Relaxed structures from a DFT study of these cases:
- N on O's site with added H near the interface of amorphous Al2O3 on amorphous InGaZnO4
- N on O's site near the interface of amorphous Al2O3 on amorphous InGaZnO4

They can include metastable forms and reference structures, such as a clean host or a free molecule. Learned potentials proposed many of the starting structures, and made any amorphous part.

A periodic cell (Al52Ga20HIn20NO157Zn20, charge +6), relaxed in r2SCAN:
271
Lattice="11 0 0 0 11 0 0 0 25.6374" pbc="T T T"
O 0.487 10.129 0.247
In 2.472 3.854 0.292
O 7.444 9.288 0.259
In 9.418 9.741 0.503
Zn 3.428 0.624 0.701
Zn 6.331 10.691 0.818
O 5.874 7.1 0.944
O 5.665 3.041 1.141
Ga 5.539 4.976 1.083
In 10.903 6.236 1.085
In 3.505 7.402 1.052
O 9.209 4.447 1.21
O 3.739 5.317 1.17
O 1.359 7.794 1.282
O 10.864 1.351 1.512
Zn 10.836 3.245 1.523
O 3.462 9.844 1.5
O 2.876 2.24 1.642
Zn 1.586 9.741 1.907
O 0.709 4.772 2.372
O 9.239 7.187 2.415
O 8.947 10.502 2.417
O 5.955 0.22 2.609
Ga 6.052 2.117 2.66
Zn 8.221 4.31 2.941
O 6.354 5.185 2.86
In 6.233 7.258 3.041
H 1.289 7.43 2.954
O 4.152 7.643 3.034
Ga 10.388 0.527 3.069
O 7.781 2.385 3.119
Ga 3.043 2.067 3.447
In 4.33 9.795 3.441
O 0.501 10.052 3.419
N 9.32 7.529 3.616
O 1.13 7.228 3.906
O 3.095 0.34 4.026
O 4.805 2.612 3.953
Ga 1.542 4.922 3.984
In 7.613 10.554 4.02
O 6.236 8.978 4.244
O 8.313 7.319 4.305
O 1.827 3.063 4.353
Zn 5.163 4.717 4.532
Ga 10.879 8.763 4.524
O 10.196 1.565 4.556
O 9.04 4.477 4.69
O 3.279 5.312 4.71
Zn 3.022 7.224 4.686
Zn 8.135 2.52 5.048
O 9.29 9.889 5.291
O 3.541 8.901 5.353
O 6.896 0.826 5.535
Zn 10.58 3.371 5.542
O 6.449 3.686 5.647
O 0.766 4.913 5.73
Ga 5.485 2.089 5.799
O 5.944 6.356 5.945
Zn 3.074 10.893 5.902
In 7.901 5.386 6.165
O 0.066 8.241 6.226
In 2.523 3.683 6.325
In 5.341 8.381 6.362
In 10.262 0.591 6.455
O 3.774 1.91 6.478
O 1.196 10.624 6.741
O 9.184 2.461 6.78
Zn 0.316 6.362 6.886
O 4.848 10.496 6.929
In 9.163 8.62 7.174
O 0.966 2.53 7.261
O 9.376 6.439 7.332
O 7.135 8.739 7.54
In 6.856 10.918 7.599
O 3.958 4.228 7.72
Zn 5.53 5.336 7.737
O 1.88 7.186 7.692
Ga 1.194 8.923 7.776
O 6.133 1.943 7.916
O 8.938 10.88 8.031
Zn 1.835 0.886 8.107
O 7.398 4.765 8.121
O 4.59 8.33 8.421
Ga 4.428 2.569 8.46
In 7.979 2.802 8.462
Ga 4.189 10.2 8.675
O 10.559 8.853 8.791
Zn 3.24 7.02 8.968
O 2.383 9.741 9.016
O 3.521 1.061 9.128
In 0.338 3.007 9.222
Zn 8.963 5.6 9.178
O 0.442 0.92 9.534
O 5.361 6.15 9.484
O 9.48 3.717 9.646
O 5.907 10.383 9.572
In 6.332 8.116 9.656
O 1.967 3.836 10.032
In 9.671 0.05 10.142
O 4.737 3.253 10.246
O 8.168 7.181 10.187
O 8.009 1.533 10.252
O 10.782 6.207 10.328
Ga 10.033 7.828 10.262
Zn 2.195 10.807 10.621
Zn 6.224 0.986 10.662
Ga 4.576 5.088 10.806
O 3.066 6.5 10.804
Ga 3.115 2.775 11.138
O 9.759 9.313 11.298
In 1.257 5.256 11.536
In 9.071 2.838 11.715
O 2.249 1.331 11.768
O 3.144 9.519 11.838
O 5.688 8.598 11.941
Zn 7.508 6.328 11.99
Ga 4.133 7.52 11.996
O 10.069 0.942 12.116
O 5.187 1.196 12.212
O 10.998 3.506 12.218
O 3.249 4.271 12.226
O 5.426 6.007 12.226
O 8.107 4.568 12.371
Zn 4.762 10.357 12.583
Ga 0.756 1.266 12.845
Ga 9.688 8.966 13.094
O 8.16 7.83 13.191
O 0.415 8.191 13.304
Ga 2.101 9.101 13.336
O 3.161 7.435 13.506
O 7.858 2.11 13.625
Zn 4.37 4.868 13.634
O 0.688 5.482 13.569
Ga 5.971 1.954 13.678
Ga 6.54 8.47 13.763
O 1.264 10.732 13.827
O 5.9 3.748 13.976
Al 10.966 3.935 14.036
Al 7.689 4.112 14.037
O 6.117 10.23 14.104
O 0.54 2.254 14.37
Al 0.561 6.908 14.534
O 9.431 10.043 14.544
O 9.326 3.821 14.83
In 9.274 1.143 14.924
O 7.352 5.631 15.013
O 2.958 9.299 15.089
Al 3.516 7.57 15.34
O 5.647 7.668 15.258
O 5.273 1.486 15.362
O 4.04 5.74 15.364
O 10.103 7.252 15.448
Al 1.746 10.484 15.565
O 2.958 3.414 15.725
O 1.855 6.791 15.681
Al 6.098 10.963 15.722
O 0.563 4.243 15.935
Al 5.743 5.799 15.883
Al 2.31 5.066 16.042
Al 8.569 6.526 15.989
Al 9.755 8.993 15.967
Al 1.283 2.506 16.077
O 7.749 0.358 16.259
O 2.128 0.99 16.287
O 8.141 8.284 16.345
Al 4.512 2.809 16.368
O 0.338 9.694 16.392
O 10.43 1.927 16.612
Al 9.747 3.661 16.683
O 5.662 4.161 16.764
O 5.459 9.787 16.854
Al 6.482 8.285 16.963
O 8.017 2.871 17.248
O 8.878 5.218 17.156
O 3.829 7.704 17.264
O 6.59 6.447 17.399
Al 7.22 4.389 17.605
Al 7.824 1.222 17.81
O 2.299 5.265 17.808
O 2.625 10.178 17.777
O 4.19 1.956 17.869
Al 4.089 9.335 17.862
O 1.469 2.611 18.036
Al 2.535 1.053 18.126
Al 0.878 9.6 18.11
Al 2.646 6.896 18.329
O 10.303 3.649 18.524
Al 10.805 1.843 18.626
O 1.244 7.917 18.568
O 6.407 0.597 18.683
O 6.739 8.548 18.747
O 10.129 9.143 18.676
O 9.222 0.909 18.834
Al 1.16 4.287 18.785
O 0.77 0.248 18.855
Al 7.195 6.833 19.153
O 7.417 4.754 19.338
O 8.945 6.815 19.32
Al 4.99 1.554 19.413
Al 9.402 5.042 19.372
Al 10.636 7.51 19.409
O 0.187 5.697 19.546
O 4.521 9.37 19.655
Al 9.411 10.38 19.698
Al 6.336 10.023 19.787
O 3.293 0.906 19.874
O 3.515 6.739 19.865
O 2.168 4.121 20.281
O 5.828 2.861 20.426
O 5.979 6.447 20.403
O 0.425 2.002 20.452
O 7.925 10.19 20.559
Al 0.894 0.269 20.735
Al 4.82 7.798 20.727
Al 6.086 4.679 20.752
O 5.512 0.363 20.924
O 2.002 9.812 20.908
Al 3.694 10.495 20.94
Al 2.988 5.506 21.014
O 9.533 4.729 21.12
O 10.953 7.677 21.136
O 10.354 10.489 21.14
Al 1.409 3.019 21.435
Al 0.063 5.821 21.648
O 6.137 8.781 21.568
Al 6.447 1.701 21.68
O 4.414 4.71 21.775
Al 1.604 8.204 21.795
O 1.817 6.367 21.971
O 3.599 8.197 22.031
Al 7.592 9.527 22.148
O 8.139 2.117 22.202
Al 8.642 3.853 22.286
O 7.058 4.71 22.317
O 2.765 2.401 22.425
O 0.622 4.115 22.492
O 0.914 0.527 22.61
O 3.807 10.863 22.794
Al 4.163 3.342 22.874
Al 10.614 10.221 22.866
O 9.069 9.066 23.043
O 5.558 2.236 23.129
O 7.052 10.974 23.182
Al 2.447 0.875 23.28
O 10.314 6.085 23.309
O 0.779 8.911 23.353
Al 8.309 1.186 23.748
Al 6.609 5.713 23.69
Al 4.117 8.004 23.668
Al 5.311 10.802 23.727
Al 9.426 7.472 23.785
O 9.274 3.821 23.954
O 5.235 6.703 24.018
Al 0.013 4.433 24.081
O 7.739 7.016 24.193
O 9.831 0.383 24.312
O 5.314 9.158 24.38
O 4.083 3.463 24.634
O 2.8 8.04 24.821
O 2.129 0.885 24.964
Al 5.647 2.516 25.027
O 7.523 2.028 25.106
O 6.627 4.602 25.114
Al 6.472 7.959 25.106
Al 1.073 8.515 25.078
O 0.447 2.896 25.199
O 5.166 0.736 25.273
O 1.043 5.331 25.252
Al 0.401 1.047 25.412
O 10.24 7.853 25.369
Ga 8.25 3.715 25.465

A periodic cell (Al52Ga20HIn20NO157Zn20, charge +6), relaxed in r2SCAN:
271
Lattice="11 0 0 0 11 0 0 0 25.6374" pbc="T T T"
In 9.454 9.759 0.215
O 0.522 10.139 0.173
In 2.492 3.86 0.318
O 7.495 9.28 0.301
Zn 3.461 0.637 0.682
Zn 6.259 10.613 0.782
O 5.951 7.088 0.996
In 3.589 7.424 1.023
O 5.704 3.053 1.115
Ga 5.59 5.027 1.07
O 3.778 5.331 1.148
O 1.47 7.86 1.144
In 0.174 6.273 1.226
O 9.134 4.223 1.268
O 10.87 1.248 1.536
Zn 10.794 3.167 1.506
O 3.498 9.868 1.487
O 2.861 2.22 1.64
Zn 1.615 9.713 1.831
O 0.785 4.605 2.325
O 9.335 6.929 2.377
O 8.989 10.394 2.506
O 5.89 0.221 2.551
Ga 5.966 2.102 2.616
O 6.358 5.126 2.846
Zn 8.155 4.178 2.927
H 9.295 9.554 2.874
O 4.217 7.652 3.009
Ga 10.556 0.472 3.155
In 6.271 7.229 3.237
O 7.67 2.156 3.299
O 0.456 9.83 3.345
Ga 2.923 2.054 3.447
In 4.295 9.795 3.449
N 9.469 7.43 3.515
O 1.298 6.873 3.733
O 4.705 2.604 3.891
Ga 1.51 4.942 3.998
O 3.014 0.328 4.052
In 7.457 10.815 4.106
O 8.438 7.514 4.194
Ga 0.358 8.293 4.313
O 6.194 9.124 4.273
O 1.777 3.06 4.408
Zn 5.114 4.765 4.474
O 10.328 1.508 4.585
Zn 3.096 7.133 4.571
O 8.896 4.46 4.667
O 3.268 5.228 4.803
Zn 7.912 2.617 5.193
O 3.427 8.849 5.304
Zn 10.495 3.365 5.433
O 6.061 6.538 5.412
O 8.892 10.185 5.537
O 6.641 0.947 5.692
Ga 5.236 2.148 5.676
O 6.239 3.722 5.726
O 0.667 4.882 5.742
Zn 2.968 10.83 5.925
O 10.935 8.257 6.032
In 7.741 5.381 6.14
In 5.266 8.368 6.327
In 2.42 3.712 6.4
In 10.118 0.627 6.539
O 3.674 1.902 6.562
O 9.137 2.548 6.699
Zn 0.174 6.352 6.848
O 1.092 10.645 6.793
In 9.005 8.547 6.898
O 4.699 10.427 6.962
O 9.233 6.439 7.244
O 0.919 2.564 7.413
O 7.048 8.759 7.542
In 6.73 10.912 7.635
O 1.667 7.232 7.665
Ga 1.006 8.964 7.731
O 3.909 4.18 7.79
O 7.399 4.633 8.078
O 8.743 0.356 8.247
Zn 1.706 0.912 8.154
Zn 5.54 5.013 8.172
O 6.077 1.838 8.418
O 4.524 8.161 8.379
Ga 4.302 2.482 8.515
In 8.051 2.624 8.517
O 10.302 8.934 8.585
Ga 4.08 10.072 8.698
Zn 2.922 7.24 9.043
O 3.397 0.946 9.144
O 2.286 9.55 9.081
Zn 8.876 5.585 9.153
In 0.308 3.019 9.396
O 5.767 10.29 9.611
O 0.377 0.903 9.678
O 9.427 3.738 9.654
O 5.599 6.075 9.723
In 6.287 8.115 9.653
O 1.945 3.909 10.089
O 8.155 7.201 10.144
Ga 9.947 7.907 10.123
O 10.809 6.332 10.217
In 9.552 0.156 10.322
O 4.628 3.272 10.293
Zn 6.061 1.158 10.485
O 7.969 1.589 10.516
Zn 2.16 10.804 10.62
O 3.08 6.555 10.797
Ga 4.528 5.12 10.921
Ga 3.042 2.84 11.24
O 9.816 9.342 11.274
In 1.205 5.377 11.512
O 2.212 1.344 11.77
In 9.011 2.915 11.81
O 3.156 9.545 11.851
Zn 7.42 6.353 11.956
Ga 4.132 7.559 12.042
O 5.702 8.599 11.952
O 10.92 3.652 12.146
O 5.17 1.237 12.18
O 3.208 4.347 12.285
O 10.042 1.008 12.421
O 8.011 4.62 12.398
O 5.362 6.047 12.354
Zn 4.839 10.385 12.495
Ga 0.816 1.24 12.952
Ga 9.711 8.917 13.07
O 8.165 7.825 13.153
O 0.453 8.215 13.304
Ga 2.138 9.142 13.37
O 3.141 7.458 13.538
O 0.761 5.534 13.569
Ga 5.929 1.993 13.654
O 7.806 2.186 13.681
Zn 4.32 4.885 13.717
Ga 6.564 8.482 13.764
O 1.296 10.739 13.918
O 5.856 3.776 14.035
Al 0.009 3.999 13.981
Al 7.666 4.136 14.071
O 6.148 10.245 14.078
O 0.841 2.465 14.274
Al 0.614 6.944 14.545
O 9.44 9.99 14.523
In 9.246 1.086 14.809
O 9.378 3.883 14.771
O 7.368 5.636 15.059
O 3.027 9.325 15.113
O 5.686 7.691 15.272
O 5.273 1.492 15.351
O 4.058 5.787 15.424
O 10.133 7.25 15.434
Al 3.545 7.596 15.366
Al 1.818 10.482 15.647
O 3.011 3.468 15.747
O 1.875 6.834 15.727
Al 6.107 10.974 15.691
Al 5.765 5.821 15.918
Al 1.343 2.55 16.029
O 0.59 4.29 15.978
Al 8.611 6.524 15.998
Al 9.792 8.986 15.956
Al 2.329 5.102 16.071
O 7.765 0.347 16.221
O 2.178 1.031 16.279
Al 4.555 2.835 16.36
O 8.187 8.28 16.363
O 0.371 9.683 16.401
O 10.467 1.925 16.454
Al 9.8 3.66 16.621
O 5.695 4.18 16.792
O 5.496 9.811 16.857
Al 6.522 8.307 16.96
O 8.058 2.871 17.192
O 8.924 5.216 17.164
O 3.869 7.726 17.282
O 6.617 6.472 17.419
Al 7.269 4.38 17.595
O 2.646 10.19 17.73
Al 7.869 1.225 17.755
O 2.35 5.276 17.833
O 4.225 1.975 17.858
Al 4.121 9.358 17.853
O 1.486 2.612 18.024
Al 2.571 1.08 18.104
Al 0.899 9.595 18.117
Al 2.688 6.909 18.336
O 10.322 3.618 18.495
Al 10.845 1.844 18.625
O 1.29 7.928 18.596
O 6.459 0.625 18.669
O 6.786 8.575 18.747
O 10.159 9.132 18.677
O 0.805 0.247 18.845
O 9.265 0.896 18.784
Al 1.182 4.291 18.76
Al 7.233 6.854 19.142
O 7.459 4.736 19.329
Al 9.43 5.031 19.335
O 8.973 6.812 19.326
Al 5.025 1.57 19.389
Al 10.665 7.5 19.404
O 0.207 5.693 19.499
O 4.566 9.382 19.646
Al 6.379 10.061 19.75
Al 9.434 10.376 19.675
O 3.332 0.903 19.849
O 3.562 6.741 19.865
O 2.182 4.121 20.272
O 0.451 1.992 20.449
O 5.847 2.875 20.405
O 6.025 6.454 20.391
O 7.956 10.181 20.558
Al 0.931 0.264 20.715
Al 6.128 4.686 20.73
Al 4.866 7.801 20.715
O 5.553 0.37 20.906
O 2.042 9.809 20.887
Al 3.732 10.498 20.92
Al 3.027 5.498 20.995
O 9.592 4.707 21.09
O 10.988 7.659 21.13
O 10.385 10.482 21.115
Al 1.435 3.016 21.427
Al 0.1 5.802 21.636
O 6.162 8.76 21.619
Al 6.466 1.724 21.652
O 4.45 4.713 21.768
Al 1.656 8.185 21.765
O 1.851 6.35 21.951
O 3.638 8.19 22.011
Al 7.627 9.513 22.146
O 8.164 2.122 22.165
Al 8.684 3.856 22.261
O 7.106 4.72 22.29
O 2.802 2.383 22.39
O 0.659 4.091 22.511
O 0.95 0.509 22.599
Al 10.668 10.196 22.823
O 3.849 10.848 22.777
Al 4.179 3.346 22.864
O 5.585 2.248 23.107
O 9.112 9.055 23.069
O 7.093 10.963 23.171
Al 2.488 0.866 23.259
O 10.345 6.051 23.289
O 0.833 8.895 23.31
Al 4.206 8.02 23.634
Al 8.325 1.196 23.706
Al 6.66 5.709 23.672
Al 5.355 10.796 23.705
Al 9.48 7.433 23.792
O 9.29 3.801 23.941
O 5.303 6.714 24.028
Al 0.028 4.42 24.093
O 7.795 6.998 24.21
O 9.842 0.377 24.282
O 5.389 9.165 24.409
O 4.081 3.441 24.625
O 2.89 8.055 24.767
O 2.172 0.897 24.942
Al 5.663 2.521 25
Al 1.15 8.491 25.021
O 7.526 1.994 25.07
O 6.639 4.583 25.078
Al 6.527 7.924 25.138
O 5.178 0.739 25.242
O 0.438 2.863 25.215
O 1.063 5.313 25.259
O 10.312 7.839 25.346
Al 0.456 1.036 25.412
Ga 8.246 3.671 25.439

A periodic cell (Al52Ga20HIn20NO157Zn20, charge +6), relaxed in r2SCAN:
271
Lattice="11 0 0 0 11 0 0 0 25.6374" pbc="T T T"
In 2.558 3.922 0.204
O 0.513 10.11 0.208
O 7.478 9.279 0.304
In 9.462 9.661 0.569
Zn 3.391 0.741 0.732
Zn 6.253 10.635 0.793
H 8.426 5.601 0.902
O 6.006 7.035 0.936
In 3.606 7.482 0.96
O 8.857 4.755 1.117
Ga 5.56 4.982 1.106
O 3.771 5.38 1.123
O 5.613 3.036 1.152
O 1.5 7.898 1.152
In 0.223 6.301 1.273
O 3.535 9.954 1.491
O 10.934 1.126 1.608
O 2.678 2.364 1.685
Zn 0.425 2.926 1.747
Zn 1.646 9.762 1.872
O 9.303 7.092 2.364
O 0.509 4.636 2.456
O 6.02 0.21 2.609
O 9.071 10.233 2.596
Ga 6.072 2.117 2.677
O 6.362 5.198 2.882
O 4.253 7.721 2.92
O 7.823 2.399 3.05
Zn 8.215 4.314 3.021
In 6.296 7.279 3.046
Ga 10.462 0.324 3.198
Ga 3.023 2.158 3.517
N 9.402 7.475 3.55
In 4.391 9.879 3.454
O 0.677 9.839 3.58
O 1.271 6.866 3.656
O 2.999 0.374 3.906
O 4.794 2.59 3.937
Ga 1.456 4.976 4.024
In 7.605 10.541 4.091
O 8.387 7.426 4.245
Ga 0.224 8.19 4.301
O 6.213 8.97 4.292
O 1.747 3.104 4.389
Zn 3.113 7.155 4.436
O 10.249 1.402 4.626
Zn 5.202 4.768 4.599
O 9.115 4.49 4.676
O 3.317 5.264 4.706
Zn 8.166 2.469 5.004
O 3.399 8.867 5.201
Zn 2.068 10.344 5.189
O 6.836 0.912 5.474
Zn 10.692 3.297 5.581
O 6.468 3.671 5.585
O 8.861 10.096 5.734
O 0.771 4.953 5.803
Ga 5.45 2.102 5.856
O 5.973 6.361 5.976
O 10.955 8.212 6.049
In 7.916 5.183 6.234
In 2.566 3.904 6.393
In 5.276 8.373 6.37
O 3.719 2.086 6.485
In 10.083 0.604 6.646
O 9.178 2.579 6.716
O 1.039 10.653 6.768
O 4.899 10.444 6.859
Zn 0.261 6.368 6.962
In 9.039 8.414 6.995
O 1 2.585 7.231
O 9.339 6.341 7.337
Zn 2.226 1.068 7.481
In 6.855 10.877 7.528
O 7.107 8.712 7.635
O 1.729 7.301 7.711
O 4.007 4.337 7.811
Ga 1.04 9.018 7.831
O 6.093 1.949 7.887
Zn 5.589 5.433 7.865
O 7.407 4.642 8.194
O 8.738 0.41 8.31
O 4.553 8.284 8.398
Ga 4.448 2.64 8.508
In 8.016 2.643 8.523
O 10.334 8.916 8.638
Ga 4.162 10.206 8.582
O 3.471 1.055 9.003
O 2.382 9.627 9.016
Zn 3.008 7.328 9.071
In 0.411 2.832 9.246
Zn 8.955 5.519 9.242
O 0.366 0.78 9.554
O 9.546 3.621 9.637
O 5.547 6.168 9.625
O 5.832 10.405 9.567
In 6.312 8.174 9.677
O 1.952 3.838 10.037
O 8.156 7.188 10.183
Ga 9.937 7.892 10.176
In 9.554 0.181 10.345
O 4.717 3.268 10.288
O 10.771 6.295 10.257
Zn 2.068 10.927 10.416
O 7.892 1.63 10.512
Zn 6.112 0.979 10.689
Ga 4.563 5.148 10.818
O 3.062 6.546 10.784
Ga 3.098 2.823 11.196
O 9.771 9.349 11.292
In 1.207 5.294 11.487
O 2.203 1.348 11.708
In 9.049 2.945 11.759
O 3.099 9.55 11.813
O 5.667 8.649 11.942
Zn 7.424 6.361 11.956
Ga 4.101 7.584 12.002
O 10.955 3.618 12.197
O 3.228 4.34 12.225
O 5.084 1.251 12.257
O 5.372 6.069 12.281
O 10.037 1.024 12.36
O 8.05 4.633 12.397
Zn 4.687 10.399 12.587
Ga 0.814 1.269 12.908
Ga 9.681 8.927 13.082
O 8.133 7.842 13.174
O 0.422 8.212 13.305
Ga 2.097 9.143 13.329
O 3.141 7.466 13.522
Zn 4.335 4.929 13.646
O 0.775 5.516 13.574
Ga 5.912 2.018 13.693
O 7.792 2.182 13.678
Ga 6.519 8.502 13.742
O 1.269 10.752 13.886
O 5.859 3.807 14.023
Al 0.016 3.986 14.013
Al 7.676 4.133 14.059
O 6.085 10.256 14.094
O 0.791 2.413 14.311
Al 0.602 6.933 14.534
O 9.43 10.014 14.53
In 9.236 1.113 14.826
O 9.371 3.859 14.788
O 7.368 5.627 15.06
O 2.982 9.322 15.104
Al 3.52 7.592 15.349
O 5.67 7.688 15.266
O 5.263 1.509 15.386
O 4.044 5.773 15.393
O 10.121 7.25 15.428
Al 1.767 10.485 15.609
O 1.861 6.822 15.723
Al 6.084 10.98 15.709
O 2.984 3.447 15.766
Al 5.752 5.804 15.898
Al 9.776 8.988 15.949
O 0.576 4.272 15.989
Al 8.602 6.523 15.999
Al 1.327 2.528 16.057
Al 2.32 5.09 16.065
O 7.747 0.347 16.228
O 2.153 1.002 16.306
Al 4.527 2.837 16.392
O 8.177 8.278 16.369
O 0.349 9.685 16.415
O 10.445 1.913 16.501
Al 9.785 3.655 16.64
O 5.675 4.178 16.8
Al 6.502 8.295 16.941
O 5.474 9.807 16.868
O 8.043 2.874 17.195
O 8.917 5.217 17.172
O 3.851 7.71 17.277
O 6.609 6.459 17.412
Al 7.256 4.388 17.594
Al 7.861 1.23 17.757
O 2.34 5.26 17.833
O 2.635 10.179 17.791
O 4.196 1.979 17.89
Al 4.101 9.336 17.862
O 1.467 2.597 18.049
Al 2.549 1.059 18.134
Al 0.885 9.591 18.133
Al 2.669 6.896 18.336
O 10.299 3.605 18.516
Al 10.818 1.829 18.641
O 1.274 7.919 18.6
O 6.437 0.639 18.663
O 6.766 8.572 18.732
O 10.149 9.124 18.71
O 9.229 0.881 18.817
Al 1.163 4.282 18.765
O 0.776 0.24 18.876
Al 7.218 6.857 19.133
O 7.453 4.708 19.337
Al 9.42 5.027 19.349
O 8.952 6.804 19.345
Al 5 1.565 19.414
Al 10.652 7.485 19.413
O 0.187 5.688 19.481
O 4.569 9.361 19.664
Al 6.358 10.084 19.684
Al 9.398 10.353 19.706
O 3.325 0.887 19.878
O 3.541 6.728 19.872
O 2.141 4.115 20.295
O 5.841 2.845 20.445
O 6.008 6.438 20.37
O 0.413 1.982 20.482
O 7.899 10.113 20.561
Al 6.124 4.671 20.722
Al 4.854 7.782 20.73
Al 0.878 0.25 20.753
O 5.548 0.332 20.913
O 2 9.807 20.907
Al 3.703 10.469 20.939
Al 3.004 5.488 21.002
O 9.6 4.705 21.116
O 10.973 7.634 21.144
O 10.325 10.483 21.16
Al 1.4 3.009 21.451
Al 6.479 1.668 21.671
Al 0.086 5.8 21.686
O 4.44 4.695 21.753
Al 1.626 8.179 21.783
O 6.115 8.653 21.764
O 1.839 6.336 21.977
O 3.594 8.206 21.994
O 8.163 2.1 22.204
Al 7.579 9.471 22.163
Al 8.671 3.837 22.26
O 7.094 4.707 22.292
O 2.781 2.359 22.392
O 0.915 0.485 22.634
O 0.652 4.069 22.576
Al 4.19 3.298 22.808
O 3.821 10.84 22.806
Al 10.605 10.183 22.876
O 5.576 2.19 23.12
O 9.066 9.019 23.071
O 7.067 10.957 23.174
Al 2.452 0.855 23.284
O 10.351 6.053 23.346
O 0.776 8.872 23.332
Al 4.221 8.07 23.599
Al 8.324 1.145 23.741
Al 6.628 5.698 23.671
Al 5.329 10.835 23.738
Al 9.476 7.441 23.839
O 9.271 3.81 23.944
O 5.299 6.746 24.014
Al 0.003 4.409 24.149
O 9.834 0.357 24.316
O 7.803 6.934 24.269
O 5.367 9.197 24.449
O 4.091 3.446 24.571
O 2.883 8.086 24.731
O 2.115 0.947 24.969
Al 5.652 2.537 25.017
O 6.569 4.514 25.048
Al 1.136 8.515 25.037
O 7.527 1.973 25.115
Al 6.533 7.945 25.102
O 5.143 0.769 25.284
O 0.328 2.857 25.319
O 1.075 5.305 25.298
Al 0.365 0.999 25.407
Ga 8.214 3.648 25.395
O 10.298 7.81 25.418
